Simulation summary

r2SCAN run on InP, Mg_In–O_P, charge 0, C3v symmetry, local vibrational mode: the 4th highest of 4, 2-fold degenerate, in a phonon gap (remark: its lab check passed, but had no case like this) finished: isotope shift of the harmonic wavenumber (¹⁸O in place of ¹⁶O at the defect's O) = -1.5 cm-1, isotope shift of the harmonic wavenumber (²⁶Mg in place of ²⁴Mg at the defect's Mg) = -3.1 cm-1
r2SCAN run on GaN, As_N–B_Ga, charge +2, C1 symmetry, local vibrational mode: the 5th highest of 8, mainly a stretch of As-B, in a phonon gap (remark: its lab check passed, but had no case like this) finished: isotope shift of the harmonic wavenumber (¹⁰B in place of ¹¹B at the defect's B) = 6.2 cm-1, isotope shift of the harmonic wavenumber (¹⁵N in place of ¹⁴N at an N 1.54 Å from the defect's B) = -5.8 cm-1